1. amorphous In-Ga-Zn oxide (In:Ga:Zn = 3:2:1), Ga atom (bonded to 5 O; 2.93 Å from the defect) at interstitial H (charge -1; as H on metal; nearest metals In at 1.8 Å, Ga at 2.4 Å, Ga at 2.9 Å, In at 2.9 Å and Zn at 3.0 Å): HSE06 on r2SCAN geometries (remark: such values missed their lab check; a learned potential made the glass; usually not the lowest form at this charge) C_Q(⁷¹Ga) 13.0 MHz
2. amorphous ternary oxide containing gallium and zinc in a mole ratio of 2 to 1, Ga atom (bonded to 4 O; 3.87 Å from the defect) at interstitial H (charge +1; as a hydroxyl; nearest metals Ga at 2.4 Å, Zn at 2.5 Å, Zn at 2.6 Å, Ga at 2.8 Å and Ga at 3.1 Å): LAK on r2SCAN geometries (remark: such values missed their lab check; a learned potential made the glass) C_Q(⁷¹Ga) 23.3 MHz
3. amorphous ternary oxide containing indium and gallium in a mole ratio of 1 to 5, Ga atom (bonded to 4 O; 3.37 Å from the defect) at an O vacancy holding one H (charge +1; as H on metal; the missing O was bonded to 3 Ga; nearest metals Ga at 1.7 Å, Ga at 2.1 Å, Ga at 2.2 Å, Ga at 3.4 Å and Ga at 3.6 Å): LAK on r2SCAN geometries (remark: such values missed their lab check; a learned potential made the glass; the structure isn't a minimum in HSE06) C_Q(⁷¹Ga) -16.1 MHz
4. amorphous ternary oxide containing gallium and zinc in a mole ratio of 5 to 1, Ga atom (bonded to 4 O; 3.22 Å from the defect) at interstitial H (charge -1; as H on metal; nearest metals Ga at 1.6 Å, Ga at 2.7 Å, Ga at 3.2 Å, Ga at 3.2 Å and Zn at 3.4 Å): r²SCAN (remark: such values missed their lab check; a learned potential made the glass; usually not the lowest form at this charge; includes a lasting rearrangement of the glass) C_Q(⁷¹Ga) 13.5 MHz, electric-field-gradient (EFG) asymmetry η 0.80
5. amorphous In-Ga oxide (In:Ga = 1:2), Ga atom (neighbours O at 1.83, 1.83 and 1.84 Å; H at 1.60 Å; nearest metal Ga at 3.10 Å; 1.6 Å from the defect) at an O vacancy holding one H (charge +1; as H on metal; the missing O was bonded to 1 In and 2 Ga; nearest metals Ga at 1.7 Å, In at 2.0 Å, Ga at 2.6 Å, Ga at 3.3 Å and In at 3.4 Å): LAK on r2SCAN geometries (remark: such values missed their lab check; a learned potential made the glass) C_Q(⁷¹Ga) -9.7 MHz, electric-field-gradient (EFG) asymmetry η 0.47
6. amorphous In-Ga-Zn oxide (In:Ga:Zn = 3:1:1), Ga atom (bonded to 4 O; 3.98 Å from the defect) at an O vacancy (charge +2; the missing O was bonded to 4 In; nearest metals In at 2.2 Å, In at 2.6 Å, In at 2.7 Å, In at 3.1 Å and In at 3.6 Å): r²SCAN (remark: such values missed their lab check; a learned potential made the glass) C_Q(⁷¹Ga) -23.2 MHz, electric-field-gradient (EFG) asymmetry η 0.84
7. Ga₂O₃ (amorphous), Ga atom (bonded to 4 O; to 5 O without the defect; 2.67 Å from the defect) at interstitial H (charge +1; as a hydroxyl; nearest metals Ga at 2.3 Å, Ga at 2.4 Å, Ga at 2.7 Å, Ga at 2.7 Å and Ga at 3.0 Å): LAK on r2SCAN geometries (remark: such values missed their lab check; a learned potential made the glass) C_Q(⁷¹Ga) 23.1 MHz
8. amorphous oxide with a metal composition of In:Ga:Zn = 2:1:2, Ga atom (bonded to 4 O at 1.80 to 1.98 Å), defect-free, melt-quenched sample 6: r²SCAN (remark: such values missed their lab check; a learned potential made the glass) C_Q(⁷¹Ga) 28.7 MHz, electric-field-gradient (EFG) asymmetry η 0.59
9. amorphous oxide with a metal composition of In:Ga:Zn = 4:1:1, Ga atom (bonded to 4 O; 2.29 Å from the defect) at an O vacancy (charge +2; the missing O was bonded to 2 In, 1 Ga and 1 Zn; nearest metals Zn at 2.2 Å, Ga at 2.3 Å, In at 2.5 Å, In at 2.5 Å and Ga at 3.2 Å): HSE06 on r2SCAN geometries (remark: such values missed their lab check; a learned potential made the glass; includes a lasting rearrangement of the glass) C_Q(⁷¹Ga) 17.7 MHz
10. amorphous ternary oxide containing gallium and zinc in a mole ratio of 1 to 2, Ga atom (bonded to 4 O at 1.81 to 1.88 Å), defect-free, melt-quenched sample 7: r²SCAN (remark: such values missed their lab check; a learned potential made the glass) C_Q(⁷¹Ga) -14.3 MHz, electric-field-gradient (EFG) asymmetry η 0.37
11. a-InGaZnO₄ model prepared by cooling at 3 K/ps, Ga atom (bonded to 4 O; 3.81 Å from the defect) at an O vacancy holding one H (charge -1; as H on metal; the missing O was bonded to 1 In, 1 Ga and 1 Zn; nearest metals Ga at 1.6 Å, In at 1.9 Å, Zn at 1.9 Å, Ga at 3.2 Å and In at 3.5 Å): LAK on r2SCAN geometries (remark: such values missed their lab check; a learned potential made the glass; metals trap two of the electrons, and in HSE06 such forms are almost never as stable as charge +1; includes a lasting rearrangement of the glass) C_Q(⁷¹Ga) -9.9 MHz
12. amorphous In-Ga-Zn oxide (In:Ga:Zn = 1:3:6), Ga atom (bonded to 4 O; 3.74 Å from the defect) at an O vacancy (charge +2; the missing O was bonded to 2 Ga and 1 Zn; nearest metals Ga at 2.0 Å, Zn at 2.5 Å, Zn at 3.1 Å, Ga at 3.2 Å and Zn at 3.4 Å): r²SCAN (remark: such values missed their lab check; a learned potential made the glass; includes a lasting rearrangement of the glass) C_Q(⁷¹Ga) -13.4 MHz, electric-field-gradient (EFG) asymmetry η 0.71
13. amorphous In-Ga-Zn oxide (In:Ga:Zn = 1:4:1), Ga atom (bonded to 5 O; 3.29 Å from the defect) at interstitial H (charge -1; as H on metal; nearest metals In at 1.8 Å, In at 3.0 Å, Ga at 3.1 Å, Ga at 3.2 Å and Ga at 3.2 Å): HSE06 on r2SCAN geometries (remark: such values missed their lab check; a learned potential made the glass; usually not the lowest form at this charge; includes a lasting rearrangement of the glass) C_Q(⁷¹Ga) -9.7 MHz
14. amorphous oxide with a metal composition of In:Ga:Zn = 1:2:1, Ga atom (bonded to 5 O; to 4 O without the defect; 2.43 Å from the defect) at interstitial H (charge +1; as a hydroxyl; nearest metals Ga at 2.4 Å, Ga at 2.4 Å, Zn at 2.6 Å, Zn at 2.7 Å and In at 2.8 Å): LAK on r2SCAN geometries (remark: such values missed their lab check; a learned potential made the glass) C_Q(⁷¹Ga) 20.2 MHz
15. amorphous ternary oxide containing indium and gallium in a mole ratio of 3 to 1, Ga atom (bonded to 5 O; to 6 O without the defect; 2.13 Å from the defect) at an O vacancy (charge 0; the missing O was bonded to 2 In and 1 Ga; nearest metals In at 1.9 Å, In at 2.1 Å, Ga at 2.1 Å, In at 3.4 Å and In at 3.5 Å): HSE06 on r2SCAN geometries (remark: such values missed their lab check; a learned potential made the glass; it may ionize in a larger cell) C_Q(⁷¹Ga) -22.9 MHz
16. amorphous ternary oxide containing indium and gallium in a mole ratio of 1 to 1, Ga atom (bonded to 4 O; 2.41 Å from the defect) at interstitial H (charge +1; as a hydroxyl; nearest metals Ga at 2.3 Å, Ga at 2.4 Å, Ga at 2.7 Å, Ga at 2.8 Å and In at 2.9 Å): LAK on r2SCAN geometries (remark: such values missed their lab check; a learned potential made the glass) C_Q(⁷¹Ga) -14.4 MHz
17. amorphous ternary oxide containing gallium and zinc in a mole ratio of 1 to 5, Ga atom (bonded to 4 O; 2.86 Å from the defect) at an O vacancy holding one H (charge -1; as H on metal; the missing O was bonded to 2 Ga and 1 Zn; nearest metals Ga at 1.6 Å, Zn at 2.0 Å, Ga at 2.9 Å, Zn at 3.0 Å and Zn at 3.3 Å): HSE06 on r2SCAN geometries (remark: such values missed their lab check; a learned potential made the glass; metals trap two of the electrons, and in HSE06 such forms are almost never as stable as charge +1; the sign means little, as η is near 1) C_Q(⁷¹Ga) -24.5 MHz
18. amorphous In-Ga-Zn oxide (In:Ga:Zn = 2:3:1), Ga atom (neighbours O at 1.80, 1.87, 1.87 and 1.88 Å; nearest metal Ga at 3.15 Å; 2.41 Å from the defect) at interstitial H (charge +1; as a hydroxyl; nearest metals Zn at 2.3 Å, Zn at 2.4 Å, Ga at 2.4 Å, Ga at 2.5 Å and In at 3.0 Å): LAK on r2SCAN geometries (remark: such values missed their lab check; a learned potential made the glass; the sign means little, as η is near 1) C_Q(⁷¹Ga) -20.0 MHz, electric-field-gradient (EFG) asymmetry η 0.97
19. amorphous oxide with a metal composition of In:Ga:Zn = 1:1:4, Ga atom (bonded to 4 O at 1.85 to 1.87 Å), defect-free, melt-quenched sample 6: r²SCAN (remark: such values missed their lab check; a learned potential made the glass) C_Q(⁷¹Ga) -9.8 MHz, electric-field-gradient (EFG) asymmetry η 0.47